Computed values

1. β-divanadium hydride (C2/m), r2SCAN structure, axes b < a < c: LAK (remark: the lattice has imaginary phonons at 295 K in one or more functionals) average carrier speed at the Fermi level 4.50 ×10⁵ m/s
2. a-In2O3, O atom (neighbours In at 2.08 Å (which has 5 O), In at 2.15 Å (6 O), In at 2.15 Å (6 O); 3.3 Å from the defect) at an O vacancy holding one H (charge +1; as H on metal; the missing O was bonded to 3 In; nearest metals In at 2.3 Å, In at 2.7 Å, In at 2.8 Å, In at 2.8 Å and In at 3.6 Å): HSE06 on r2SCAN geometries (remark: such values missed their lab check; a learned potential made the glass) C_Q(¹⁷O) 5.87 MHz, asymmetry ηQ of the quadrupole coupling tensor 0.35
3. W(110) (clean surface), C atom (in C2H4O; bonded to O and C, and to 3 W of the surface) of reacted acetic acid (split into C2H4O (on W) and O (on W)), coverage 0.88 per nm²: r2SCAN on r2SCAN+rVV10 geometries (remark: other products may be lower) ground-state q_Bader(C) -0.26 e, Bader atomic charge q(C) in the core-hole final state, hole charge counted -0.79 e, number of electrons gained by the adsorbate on core-hole formation from Bader analysis, which overestimates the charge transfer 0.90
4. surface reaction MoOCl4(ads) + H(ads) → MoOCl3(ads) + HCl(ads) on Mo(110) bearing 10.7 preadsorbed H per nm², 1.12 nm² cell: harmonic transition-state theory on optB88-vdW//rev-vdW-DF2 (remark: the same calculation in rev-vdW-DF2 missed its lab check on clean surfaces' barriers; an adsorbed state may be short-lived; it may split as it lands; the layer rearranges into a higher form than its reference, and a lower one may exist; only an estimate, as no saddle converged; may be too fast, as any rise to the separated fragments isn't counted) lg(kf/s⁻¹) at 200 °C, site-normalised, unit coverages -6.8, lg(kf/s⁻¹) at 300 °C, site-normalised, unit coverages -2.9, lg(kf/s⁻¹) at 400 °C, site-normalised, unit coverages -0.1